Calculated properties

Cu₂O(100) bearing 5.6 bridging OH per nm², as a model of copper's native oxide, with the product of WF₆ reacting at O-H* to give O-WF₅* and HF, H2 adsorbed, 1.43 nm² slab cell, gas phase at 10 Pa by transition-state theory on r2SCAN+rVV10 (remark: not checked against measurements) -> log10(equilibrium coverage) of the molecularly adsorbed species at 250 °C, as a fraction of sites and with reactions neglected -7.7
clean (111) facet of Cu, tetrakis(dimethylamido)hafnium adsorbed on a full inhibitor layer of butyltrihydroxysilane (bound by Si(nBu)(OH)3 → SiC4H11O3* + ½ H2; 5.4 per nm²), 1.48 nm² slab cell, gas phase at 10 Pa by transition-state theory on rev-vdW-DF2//r2SCAN+rVV10 (remark: not checked against measurements; the reference layer relaxed to a lower form; with estimated vibrations) -> log10(equilibrium coverage) of the molecularly adsorbed species at 250 °C, as a fraction of sites and with reactions neglected -11.7
amorphous Si₃N₄ with 4.3×10¹⁴ cm⁻² NH₂ and 4.3×10¹⁴ cm⁻² NH, reaction N-H* + NiCp2 → N-Ni(C5H5)* + CpH (NiCp2 = bis(cyclopentadienyl)nickel), 1.16 nm² slab cell, gas phase at 10 Pa by transition-state theory on HSE06-D3(BJ)//r2SCAN+rVV10 (remark: r2SCAN+rVV10 missed its lab check on sticking probabilities; a lower path may exist; a spin crossing wasn't calculated; its edge-sharing tetrahedra may be unusually reactive; one patch of a glass that a learned potential made; the slab has a lower form) -> log10(r_net / s⁻¹) per site at 150 °C, competing reactions neglected -13.7, log10(r_net / s⁻¹) per site at 250 °C, competing reactions neglected -11.5, log10(r_net / s⁻¹) per site at 350 °C, competing reactions neglected -10.0, log10(r_net / s⁻¹) per site at 450 °C, competing reactions neglected -8.9
clean (0001) facet of Ru, reaction [C4H9S]* + HfCp2Me2 → Me* + [C4H9S]Hf(C5H5)2Me (HfCp2Me2 = bis(cyclopentadienyl)dimethylhafnium) at a full inhibitor layer of butanethiol (bound by BuSH → C4H9S* + ½ H2; 5.7 per nm²), less one molecule per cell,, 1.57 nm² periodic slab model by rev-vdW-DF2//r2SCAN+rVV10 (remark: not checked against measurements) -> E(adsorbed products) − E(separated reactants) 2.62 eV
wurtzite CoO(0001) with 5.7 bridging OH per nm² (a model of native cobalt oxide), reaction O-H* + Ru(tmm)(CO)3 → O-Ru(CO)3(tmm·H)* (Ru(tmm)(CO)3 = tricarbonyl(trimethylenemethane)ruthenium) at a full inhibitor layer of butanethiol (bound by BuSH + OH* → C4H9S* + H2O; 5.7 per nm²), less one molecule per cell,, 1.40 nm² slab cell, gas phase at 10 Pa by transition-state theory on r2SCAN+rVV10 (remark: not checked against measurements; a higher saddle may lie on the way; from a constrained structure, not a true saddle; with estimated vibrations) -> Arrhenius activation energy E_a with the adsorbed state as initial state, T = 250 °C 2.95 eV, log10 of the pre-exponential factor for the reaction from the adsorbed state in s⁻¹ at 250 °C 12.9, base-10 logarithm of the unimolecular rate constant from the adsorbed state in s⁻¹ at 250 °C -15.5, log10 of the reaction probability per impingement at T = 250 °C -29.2
amorphous SiO2 with 4.1 OH per nm², reaction O-H* + Y(MeCp)3 → O-Y(MeCp)2* + MeCpH (Y(MeCp)3 = tris(methylcyclopentadienyl)yttrium) at a full inhibitor layer of (dimethylamino)trimethylsilane (bound by SiMe3(NMe2) + H* → SiC3H9* + C2H7N; 2.8 per nm²), 1.45 nm² cell by r2SCAN+rVV10 (remark: not checked against measurements; a spectator ligand has slipped on or left its metal; one patch of a glass that a learned potential made; the slab has a lower form) -> transition-state level, with the zero of energy at the separated reactants 2.46 eV, surface reaction barrier starting from the adsorbed state 3.23 eV, ΔE_TS, inhibited minus uninhibited surface, each at its best site 3.33 eV
clean (111) facet of Rh, reaction C4H9S* → C4H9* + S* at a full inhibitor layer of butanethiol (bound by BuSH → C4H9S* + ½ H2; 7.0 per nm²), 0.99 nm² periodic slab model by r2SCAN+rVV10 (remark: this method missed its lab check on layers' densities and losses; a lower path may exist; r2SCAN+rVV10's magnetism here may be an artefact) -> activation barrier 1.45 eV
bare amorphous Al₂O₃ substrate, bis(ethylcyclopentadienyl)ruthenium adsorbed on a full inhibitor layer of aniline (bound by aniline → C6H6N* + H*; 2.7 per nm²), less one molecule per cell,, 1.11 nm² periodic slab model by transition-state theory on ωB97M-V//r2SCAN+rVV10 (remark: not checked against measurements; crowded by its periodic images; one patch of a glass that a learned potential made; with estimated vibrations) -> Arrhenius E_des for intact molecular desorption at 250 °C 1.42 eV, log10 of the rate coefficient for molecular desorption in s⁻¹ at 150 °C 1.3, log10 of the rate coefficient for molecular desorption in s⁻¹ at 250 °C 4.6, log10 of the rate coefficient for molecular desorption in s⁻¹ at 350 °C 6.7
bare TiN(100), reaction C6H18NSi2* → CH3* + C5H15NSi2* at a full inhibitor layer of hexamethyldisilazane (bound by SiMe3(NHSiMe3) → Si2C6H18N* + ½ H2; 1.7 per nm²), 1.78 nm² cell by transition-state theory on r2SCAN+rVV10 (remark: this method missed its lab check on layers' densities and losses; an unconfirmed saddle; the products may lie far above their lowest places; the saddle may be that of another motion; with estimated vibrations) -> log10 of the rate constant of the reverse reaction in s⁻¹ at 250 °C 5.9
OH-terminated hexagonal La₂O₃(0001) at a coverage of 10.0 OH nm⁻², tetrakis(dimethylamido)hafnium adsorbed on a full inhibitor layer of butanethiol (bound by BuSH + OH* → C4H9S* + H2O; 5.8 per nm²), less one molecule per cell,, 1.20 nm² slab cell, gas phase at 10 Pa by transition-state theory on HSE06-D3(BJ)//r2SCAN+rVV10 (remark: not checked against measurements; the slab has a lower form; the surface has many forms, and lower ones may exist; with estimated vibrations) -> log10(equilibrium coverage) of the molecularly adsorbed species at 250 °C, as a fraction of sites and with reactions neglected -8.9
clean (111) facet of Ir, reaction Ru(EtCp)2 → Ru(EtCp)* + EtCp* (Ru(EtCp)2 = bis(ethylcyclopentadienyl)ruthenium) at a full inhibitor layer of (dimethylamino)trimethylsilane (bound by SiMe3(NMe2) → SiC5H14N* + ½ H2; 1.9 per nm²), less one molecule per cell,, 1.59 nm² slab cell, gas phase at 10 Pa by transition-state theory on r2SCAN+rVV10 (remark: not checked against measurements; from a constrained structure, not a true saddle; with estimated vibrations) -> Arrhenius activation energy E_a with the adsorbed state as initial state, T = 250 °C 0.01 eV, log10 of the pre-exponential factor for the reaction from the adsorbed state in s⁻¹ at 250 °C 12.7, base-10 logarithm of the unimolecular rate constant from the adsorbed state in s⁻¹ at 250 °C 12.6, log10 of the rate constant of the reverse reaction in s⁻¹ at 250 °C 5.8, log10(forward TOF / s⁻¹) at 250 °C, without the back reaction 4.1
clean (110) facet of W, H2 adsorbed on a full inhibitor layer of 2,2,6,6-tetramethyl-3,5-heptanedione (enol) (bound by Hthd → C11H19O2* + ½ H2; 1.3 per nm²), 1.48 nm² periodic slab model by rev-vdW-DF2//r2SCAN+rVV10 (remark: r2SCAN+rVV10 missed its lab check on layers' densities and losses) -> E_ads of the molecule (negative = bound) -0.10 eV
OH-terminated a-MoO₃ (4.1 OH/nm²) as a model for molybdenum native oxide, reaction C2H5O* + H2O → EtOH + OH* at a full inhibitor layer of ethanol (bound by EtOH + OH* → C2H5O* + H2O; 3.4 per nm²), 1.46 nm² slab cell, gas phase at 10 Pa by transition-state theory on HSE06-D3(BJ)//r2SCAN+rVV10 (remark: r2SCAN+rVV10 missed its lab check on layers' densities and losses; one patch of a glass that a learned potential made) -> Arrhenius activation energy E_a with the adsorbed state as initial state, T = 250 °C 0.23 eV, base-10 logarithm of the unimolecular rate constant from the adsorbed state in s⁻¹ at 250 °C 9.9, log10 of the reaction probability per impingement at T = 250 °C -6.8
Mo(110) surface covered by half a monolayer of oxygen on triply coordinated sites in a (2×1) pattern, reaction Hf(NEtMe)4 → C12H31HfN4* + H* (by C-H scission, on the surface's metal atoms; Hf(NEtMe)4 = tetrakis(ethylmethylamido)hafnium), 1.12 nm² slab cell, gas phase at 10 Pa by transition-state theory on r2SCAN+rVV10 (remark: this method missed its lab check on sticking probabilities; crowded by its periodic images; other bonds change too; with estimated vibrations) -> Arrhenius activation energy E_a with the adsorbed state as initial state, T = 250 °C 0.35 eV, log10 of the pre-exponential factor for the reaction from the adsorbed state in s⁻¹ at 250 °C 13.7, base-10 logarithm of the unimolecular rate constant from the adsorbed state in s⁻¹ at 250 °C 10.3, log10 of the rate constant of the reverse reaction in s⁻¹ at 250 °C 11.4, log10 of the reaction probability per impingement at T = 250 °C 0.0
clean CoSi₂(111) whose top three atomic planes are Si, Co and Si, in that order, reaction Ru(tmm)(CO)3 → Ru(tmm)(CO)2* + CO* (Ru(tmm)(CO)3 = tricarbonyl(trimethylenemethane)ruthenium) at a full inhibitor layer of (dimethylamino)trimethylsilane (bound by SiMe3(NMe2) → SiC5H14N* + H*; 2.7 per nm²), 1.10 nm² periodic slab model by rev-vdW-DF2//r2SCAN+rVV10 (remark: not checked against measurements; a higher saddle may lie on the way; a spectator ligand has slipped on or left its metal; from a constrained structure, not a true saddle; the top may be a constrained point on the way into the layer) -> transition-state level, with the zero of energy at the separated reactants 1.90 eV, surface reaction barrier starting from the adsorbed state 2.33 eV, ΔE_TS, inhibited minus uninhibited surface, each at its best site 3.38 eV
bare amorphous HfO₂ substrate, reaction [C6H5N]H* + MoO2Cl2 → [C6H5N]MoO2Cl* + HCl at a full inhibitor layer of aniline (bound by aniline → C6H6N* + H*; 1.7 per nm²), less one molecule per cell,, 1.19 nm² slab cell, gas phase at 10 Pa by transition-state theory on HSE06-D3(BJ)//r2SCAN+rVV10 (remark: not checked against measurements; one patch of a glass that a learned potential made; the reference layer relaxed to a lower form; with estimated vibrations) -> log10 of the reaction probability per impingement at T = 400 °C 0.0
Si₀.₅Ge₀.₅(100) whose mixed Si-Ge dimers bear OH on Si and H on Ge, on alternating sides of the row, HfCl4 adsorbed on a full inhibitor layer of (dimethylamino)trimethylsilane (bound by SiMe3(NMe2) + H* → SiC3H9* + C2H7N; 3.3 per nm²), 1.22 nm² periodic slab model by ωB97M-V//r2SCAN+rVV10 (remark: not checked against measurements; one random arrangement of the alloy) -> E_ads of the molecule (negative = bound) -0.41 eV
disordered RuO₂ adlayer on Ru(0001) with surface OH coverage of 3.8 per nm² (model of native RuOx on Ru), reaction O-H* + HfCpCl3 → O-HfCl3* + CpH (HfCpCl3 = trichloro(cyclopentadienyl)hafnium), 1.57 nm² periodic slab model by r2SCAN+rVV10 (remark: one patch of a glass that a learned potential made) -> length of the new Hf-O bond in the product 2.01 Å
bare β-Mo2N(001), HfCl4 adsorbed, 1.44 nm² cell by rev-vdW-DF2//r2SCAN+rVV10 (remark: not checked against measurements; its electronic state is in doubt; r2SCAN+rVV10's magnetism here may be an artefact; the slab has a lower form) -> E_ads of the molecule (negative = bound) -3.54 eV
clean (111) facet of Pt, MoO2Cl2 adsorbed on a full inhibitor layer of pyridine (bound by pyridine → C5H4N* + ½ H2; 4.2 per nm²), less one molecule per cell,, 1.67 nm² periodic slab model by transition-state theory on optB88-vdW//r2SCAN+rVV10 (remark: not checked against measurements; with estimated vibrations) -> Arrhenius E_des for intact molecular desorption at 400 °C 1.32 eV, log10 of the rate coefficient for molecular desorption in s⁻¹ at 250 °C 4.6, log10 of the rate coefficient for molecular desorption in s⁻¹ at 400 °C 7.5, log10 of the rate coefficient for molecular desorption in s⁻¹ at 550 °C 9.3
bare TiC(100) surface, reaction [C4H9S]* + Ru(EtCp)2 → EtCp* + [C4H9S]Ru(EtCp) (Ru(EtCp)2 = bis(ethylcyclopentadienyl)ruthenium) at a full inhibitor layer of butanethiol (bound by BuSH → C4H9S* + H*; 2.5 per nm²), less one molecule per cell,, 1.21 nm² slab cell, gas phase at 10 Pa by transition-state theory on r2SCAN+rVV10 (remark: not checked against measurements; no saddle was found; the products lie above the transition state; with estimated vibrations) -> log10(r_net / s⁻¹) per site at 150 °C, competing reactions neglected -21.4, log10(r_net / s⁻¹) per site at 250 °C, competing reactions neglected -16.4, log10(r_net / s⁻¹) per site at 350 °C, competing reactions neglected -13.1
Si(100)-(2×1), with one NH2 and one H on each dimer, and every NH2 on the same side of the row, reaction N-H* + MoCl5 → N-MoCl4* + HCl at a full inhibitor layer of butanethiol (bound by BuSH + NH2* → C4H9S* + NH3; 3.4 per nm²), less one molecule per cell,, 1.18 nm² cell, gas at 10 Pa by transition-state theory on r2SCAN+rVV10 (remark: not checked against measurements; from a constrained structure, not a true saddle; the products lie above the transition state; with estimated vibrations) -> log10(r_net / s⁻¹) per site at 250 °C, competing reactions neglected 0.7, log10(r_net / s⁻¹) per site at 400 °C, competing reactions neglected 0.1, log10(r_net / s⁻¹) per site at 550 °C, competing reactions neglected -0.3
bare C54-TiSi2(001), reaction C6H6N* + H2O → aniline + OH* at a full inhibitor layer of aniline (bound by aniline → C6H6N* + H*; 4.5 per nm²), 1.57 nm² cell, gas at 10 Pa by transition-state theory on r2SCAN+rVV10 (remark: this method missed its lab check on layers' densities and losses; a higher saddle may lie on the way; a lower path may exist; the loss may only thin the layer; the saddle may be that of another motion; the slab has a lower form) -> log10(r_net / s⁻¹) per site at 150 °C, competing reactions neglected -3.0, log10(r_net / s⁻¹) per site at 250 °C, competing reactions neglected -1.3, log10(r_net / s⁻¹) per site at 350 °C, competing reactions neglected -0.3, log10(r_net / s⁻¹) per site at 450 °C, competing reactions neglected 0.1
(0001)-oriented wurtzite ZnO with a hydroxyl-terminated surface carrying 5.6 bridged OH groups/nm², bis(cyclopentadienyl)ruthenium adsorbed, 1.08 nm² periodic slab model by ωB97M-V//r2SCAN+rVV10 (remark: not checked against measurements; the polar slab has an unscreened field) -> E_ads of the molecule (negative = bound) -0.82 eV